Simulation summary

Task: estimate the r²SCAN+U result for monoclinic CrV2(PO4)3 (C2/c, no. 15).
Answer: 11 component of the elastic stiffness tensor in Voigt notation 225 GPa, 12 component of the elastic stiffness tensor in Voigt notation 117 GPa, 13 component of the elastic stiffness tensor in Voigt notation 107 GPa, 22 component of the elastic stiffness tensor in Voigt notation 244 GPa, 23 component of the elastic stiffness tensor in Voigt notation 139 GPa and 33 component of the elastic stiffness tensor in Voigt notation 263 GPa

Task: estimate the r²SCAN+rVV10 result for monoclinic BaAgInP2 (C2/m, no. 12).
Answer: effective hole mass parallel to b 0.24 m_e, m* of holes at 4° from the normal to (001) 1.2 m_e and mh at 4° to [100] 3.0 m_e

Q: What does r2SCAN meta-GGA give for Sr3Pt5Al6 (Pmmn)?
A: The DOS at EF is 0.48 per eV per atom.

Q: What does r2SCAN meta-GGA give for orthorhombic YFe5Al7 (Imm2, no. 44)?
A: The average volume of yttrium atoms by Bader partitioning is 14.8 Å³, the average volume of iron atoms by Bader partitioning is 18.1 Å³ and the average volume of aluminum atoms by Bader partitioning is 11.9 Å³.

Task: estimate the r²SCAN+U result for trigonal NiFeIrO6 (P-31c, no. 163).
Answer: formation enthalpy -1.01 eV per atom

Q: What does r2SCAN meta-GGA give for cubic V6PtSb (Pm-3, no. 200)?
A: The calculated density is 8.98 g/cm^3.

Task: estimate the r2SCAN meta-GGA result for tetragonal Ni12PtGa3 (P4/mmm, no. 123) (remark: metallic, and in good metals electrons carry most of the heat).
Answer: B/G ratio 2.30, speed of sound (longitudinal) 5.65 km s⁻¹, speed of sound (transverse waves) 2.97 km s⁻¹, vm 3.32 km s⁻¹, θD 440 K and minimum phonon thermal conductivity 1.3 W/(m K)

Task: estimate the r2SCAN meta-GGA result for tetragonal TiNbRhAu (P4mm, no. 99).
Answer: bare plasma frequency ωpl 5.25 eV, rms band velocity at the Fermi level 4.06 ×10⁵ m/s, ρ0 × λ 7.91 ×10⁻¹⁶ Ω m², min. plasma freq. 4.48 eV, maximum plasma frequency 5.60 eV and resistivity–mean free path product along the best axis 6.92 ×10⁻¹⁶ Ω m²